Computed values

1. Cs2WO3 (space group P-62c): PBEsol (remark: doubtful) direction-averaged hole mass mh (harmonic mean) 1.820 mₑ
2. K3SbO4 (space group P-43n): PBEsol (remark: doubtful) direction-averaged hole mass mh (harmonic mean) 7.195 mₑ
3. Ba2N6BrF (space group Pm): PBEsol (remark: doubtful) direction-averaged hole mass mh (harmonic mean) 4.392 mₑ
4. C16H12N8S2 (space group No. 2): SOGGA (remark: doubtful) direction-averaged hole mass mh (harmonic mean) 3.956 mₑ